[r²SCAN+U shifted to the HSE06 gap] Cu3Fe2(SeO3)6 (P2_1/c): zero-frequency electronic refractive index = 1.95, clamped-ion dielectric permittivity ε(∞) = 3.81, n(589 nm) = 2.01, long-wavelength birefringence = 0.092, birefringence at 589 nm = 0.098, Abbe value = 20
[r2SCAN] Y2AuSi3 (Fmmm): shortest Si–Si bond length = 2.32 Å, Au–Si nearest-neighbor distance = 2.38 Å, Y–Si nearest-neighbor distance = 3.07 Å, Y–Au nearest-neighbor distance = 3.13 Å
[r²SCAN+rVV10] C16H14Cl2N2O2 (P-1): elastic stiffness C24 = -2.6 GPa, elastic stiffness C25 = 0.1 GPa, elastic stiffness C26 = -7.1 GPa, elastic stiffness C34 = -2.5 GPa, elastic stiffness C35 = 8.3 GPa, elastic stiffness C36 = -2.0 GPa
[r²SCAN+rVV10] Cs2SbCl6 (I41/amd): Fermi-level density of states g(EF) in the presence of SOC = 0.27 per eV per atom
[r2SCAN] Ba2PtIn7 (P-4m2): spectral width of the hyperbolic regime = 0.00 eV, mean imaginary dielectric constant ε₂ due to interband transitions at wavelengths of 800 to 2500 nm = 32
[r2SCAN] Y3Pd2 (R-3): unscreened free-electron (Drude) plasma energy = 1.91 eV, minimum unscreened plasma energy over polarizations = 1.82 eV, plasmonic quality factor −ε1/ε2 at 633 nm = 0.33, absorptance averaged over the solar spectrum in the opaque limit = 41 %, visible light transmittance of a 10 nm film = 33 %, mean imaginary dielectric constant ε₂ due to interband transitions at wavelengths of 800 to 2500 nm = 41
[r²SCAN+rVV10] Cs2LiCmCl6 (Fm-3m): convex hull distance ΔE_hull = 0.0 meV atom⁻¹, cohesive energy = 3.99 eV atom⁻¹, mass per unit volume = 4.21 g/cm³, total moment μ_tot = 7 μB per formula unit, energy of formation including the spin-orbit interaction = -2.463 eV atom⁻¹
[r²SCAN+U] Ba2LaCu2NbO8 (I4/mcm): convex hull distance ΔE_hull = 0.0 meV atom⁻¹, mass per unit volume = 6.65 g/cm³